H_i near the SiO$_2$/Si$_{0.5}$Ge$_{0.5}$(001) interface, Si$_{0.5}$Ge$_{0.5}$ strained to Si, within amorphous SiO$_2$, 0.9 Å off interface 2, attached to 1 O in charge state q = +1, to 1 Si in charge state q = -1
functional: TASK
remark: one site in one model; shallow levels aren't counted; its rebonding leaves an atom further out short of a bond
stable charge state q at E$_F$ = E$_V$ (Si$_{0.5}$Ge$_{0.5}$): 0.00 e
thermodynamically stable charge state at E$_F$ = E$_{CBM}$ in Si$_{0.5}$Ge$_{0.5}$: -1 e